monoclinic Ca1 Pb1 S1 Sn2 Te3 [C2/m] was studied in r²SCAN, where its mean interatomic distance between tellurium and its 6 nearest neighbouring atoms equals 3.159 Å and its mean interatomic distance between sulfur and its 6 nearest neighbouring atoms equals 3.160 Å.
monoclinic La1 Na2 S2 Sb1 Te2 [P2/m] was studied in r²SCAN, where its mean interatomic distance between tellurium and its 6 nearest neighbouring atoms equals 3.086 Å and its mean interatomic distance between sulfur and its 6 nearest neighbouring atoms equals 3.101 Å.
orthorhombic Pb4 S2 Se1 Sn2 Te3 [Amm2] was studied in HSE, where its mean interatomic distance between tellurium and its 6 nearest neighbouring atoms equals 3.222 Å.
Within r²SCAN, monoclinic Ca5 Mg1 Te6 [C2/m] is found to have a mean interatomic distance between tellurium and its 6 nearest neighbouring atoms of 3.162 Å.
monoclinic Hg1 Pb2 Se1 Sn1 Te3 [Pm] was studied in r²SCAN, where its mean interatomic distance between tellurium and its 6 nearest neighbouring atoms equals 3.229 Å and its mean interatomic distance between selenium and its 6 nearest neighbouring atoms equals 3.306 Å.
Within GGA-PBEsol, monoclinic Ge5 S1 Se3 Sn1 Te2 [Cm] is found to have a mean interatomic distance between tellurium and its 6 nearest neighbouring atoms of 2.957 Å and a mean interatomic distance between sulfur and its 6 nearest neighbouring atoms of 2.810 Å.
Within r²SCAN, monoclinic Cd1 S1 Sn5 Te5 [Cm] is found to have a mean interatomic distance between tellurium and its 6 nearest neighbouring atoms of 3.189 Å and a mean interatomic distance between sulfur and its 6 nearest neighbouring atoms of 3.101 Å.
Within HSE, Ca4GeTe3Se2 [P1] is found to have a mean interatomic distance between tellurium and its 6 nearest neighbouring atoms of 3.133 Å.